VTi$_3$Hf$_2$N$_6$ in P-3m1, trigonal
functional: r²SCAN+rVV10
E$_{form}$: -1.84 eV/atom

Ba2Al7Sn in P-4m2, on the lattice of Ba2Al7Ge
functional: HSE06
calculated E$_{gap}$: 0.00 eV